Task: estimate the DFT-PBE result for KAl2TaO6 (P4mm, No. 99).
Answer: density 5.212 g/cm³, mean distance to the nearest neighbour 2.001 Å, lattice constant a 3.884 Å, lattice constant c 7.814 Å and mean distance from the Al site to its first shell of neighbours 1.983 Å

Q: What does DFT-PBEsol give for SiCoGe (P-62m, No. 189)?
A: The density is 6.623 g/cm³, the mean distance to the nearest neighbour is 2.405 Å, the lattice constant a is 6.316 Å, the lattice constant c is 3.476 Å and the mean distance from the Si site to its 15 nearest neighbours is 2.882 Å.

Task: estimate the r²SCAN+D3(BJ) result for ScB2N3 (R32, No. 155).
Answer: density 2.653 g/cm³, mean distance to the nearest neighbour 1.547 Å, lattice constant a 4.562 Å, lattice constant c 22.62 Å and mean distance from the Sc site to its 3 nearest neighbours 1.917 Å

Q: What does DFT-PBEsol give for Ba2HfZrO6 (Fm-3m) (-1% biaxial strain in the (001) plane)?
A: The density is 7.429 g/cm³, the mean distance to the nearest neighbour is 2.237 Å, the shortest distance from Zr to its first shell of neighbours is 2.075 Å, the longest distance from Zr to its first shell of neighbours is 2.109 Å and the strain normal to the (001) plane is 0.521 %.

Task: estimate the PBE+D3(BJ) result for VSnS4 (P3m1, No. 156).
Answer: density 4.155 g/cm³, mean distance to the nearest neighbour 2.469 Å, lattice constant a 3.471 Å, lattice constant c 11.41 Å and mean distance from the V site to its 6 nearest neighbours 2.408 Å

Task: estimate the DFT-PBE result for Ga2AlSbAs2 (I-4m2, No. 119).
Answer: density 4.721 g/cm³, mean distance to the nearest neighbour 2.534 Å, lattice constant a 4.180 Å, lattice constant c 17.64 Å and mean distance from the Sb site to its 4 nearest neighbours 2.639 Å

Q: What does DFT-PBEsol give for Ti3Mn3InP (Amm2, No. 38)?
A: The density is 6.973 g/cm³, the mean distance to the nearest neighbour is 2.494 Å, the lattice constant a is 4.307 Å, the lattice constant b is 8.245 Å, the lattice constant c is 6.092 Å and the mean distance from the P site to its 12 nearest neighbours is 2.708 Å.

Task: estimate the DFT-PBE result for Ag2Cu7Sn2In (P3m1, No. 156).
Answer: density 8.961 g/cm³, mean distance to the nearest neighbour 2.668 Å, lattice constant a 4.448 Å, lattice constant c 10.95 Å and mean distance from the In site to its 14 nearest neighbours 2.887 Å